Simulation summary

(101) surface of α-cristobalite SiO₂ with 4.9 Q³ silanols/nm², band of the Si-O stretch of OH bonded to Si (mixed with the motion of the slab's own bonds; the higher in wavenumber of 2 such; 2 modes per cell) at the reacting site before the step O-HfCl3* + MeNH2 → O-HfCl2(NHMe)* + HCl (earlier: HfCl4 binds at O-H and loses Cl as HCl), 1.6 nm² per periodic cell by rev-vdW-DF2 → average length of the bonds undergoing the stretching vibration 1.629 Å